Formula; Symmetry; Theory; Computed band-gap energy [eV]
K6Os3Nb3O12(BO3)4; C2/m, monoclinic; DFT (r2SCAN); 0.7
KMoAsS; R3m; hybrid DFT (HSE06); 1.3
Ag2Ti(BF4)F7; P-4; hybrid DFT (HSE06); 2.6
Mg2MnSnO6; R-3; r2SCAN+U+rVV10; 2.7
CsZr3F13; P63mc; r2SCAN+rVV10; 6.4
PtTi2Te4; C2/m; r2SCAN+rVV10; 0.0
CaLa2As2Te; P3m1, trigonal; G0W0 with spin-orbit coupling; 0.7
CaMg4Zn4P6; P-3m1, trigonal; DFT (r2SCAN); 1.2
BiIn3Te6; P21/m, monoclinic; r2SCAN+rVV10; 0.3
BiFeSiO5; C2/c; hybrid DFT (HSE06); 3.6
Mg4HfPd15; P4/mmm, tetragonal; DFT (r2SCAN); 0.0
Sc3Se3S; P21/m; r2SCAN+rVV10; 0.0